First-principles data

| Compound | Space group | System | Functional | Remark | Result |
|---|---|---|---|---|---|
| Sr2Au2PAs | P-6m2 | - | WC | - | computed band gap Eg 0.00 eV |
| InGa₂BSb₃P | No. 8 | - | PET-OMAD-S (machine-learned potential) | - | V/N 24.8 Å3/atom |
| BaSr3AsGe3 | Pmm2 | - | MS-PBEl | - | electronic DOS in a window of about ±0.2 eV centered on the Fermi energy 0.511 states/eV per atom |
| Rb₂Cd₂H₄ClF | No. 139 | - | DFT-PBEsol | - | formation energy from the elements -0.66 eV atom⁻¹ |
| VPd₂Cd | No. 65 | - | r²SCAN+SOC | - | computed band gap Eg 0.00 eV |
| InAl2B2N5 | Imm2 | +3% uniaxial strain along [001] | hybrid DFT (HSE06) | - | minimum optical phonon frequency ω_min at the Γ point (imaginary modes negative) 133.6 cm^-1 |
| Cd5SSe3Te | R3m | -1.2% uniaxial strain along [11-20] | PET-MAD-S 1.6 (machine-learned potential) | - | elastic strain energy 0.587 meV/atom; uniaxial stress (+ tensile, − compressive) -0.531 GPa |
| GeTiO4 | C2221 | on the lattice of GeSiO4 | mBJ | - | computed direct gap Eg,dir 5.224 eV |
| InGaAl2O6 | R-3 | -0.5% uniaxial strain along [0001] | HISS | - | computed direct gap Eg,dir 6.355 eV |
| Al5N2P3 | R3m | -2.4% uniaxial strain along [11-20] | PET-OMAD-S (machine-learned potential) | without LO-TO splitting | highest Γ-point phonon frequency 674 cm^-1 |
| Ga₂TaAsO₈ | No. 65 | under biaxial strain of -3.6% in the (010) plane, other dimensions fixed | DFT (r2SCAN) | - | computed direct gap Eg,dir 2.413 eV |
| YCuIn5 | P4/mmm | - | DFT-PBEsol | - | minimum optical phonon frequency ω_min at the Γ point (imaginary modes negative) 62.98 cm^-1; phonon resistivity ρph perpendicular to c at room temperature 16.27 uOhm cm; phonon-limited electrical resistivity ρc at room temperature 17.12 uOhm cm; dimensionless electron–phonon coupling λel-ph 0.459; 300 K electron mean free path 8.460 nm |